crystal	symmetry	method	result
Pd2CuZn3Ga3	P-62m	r2SCAN meta-GGA	nearest neighbours (Cu–Zn) 2.49 Å; nearest neighbours (Pd–Zn) 2.60 Å; nearest neighbours (Cu–Ga) 2.64 Å
LiMnH4P4O14	P-1	r²SCAN+U+rVV10	nearest neighbours (H–O) 1.00 Å; nearest neighbours (P–O) 1.49 Å; nearest neighbours (Mn–O) 1.89 Å; nearest neighbours (Li–O) 2.02 Å
TlAu3O6	C2/m	r²SCAN+rVV10	nearest neighbours (Au–O) 1.97 Å; nearest neighbours (Tl–O) 2.31 Å
ErAcO3	Pnma	r2SCAN meta-GGA	nearest neighbours (Er–O) 2.23 Å; nearest neighbours (Ac–O) 2.48 Å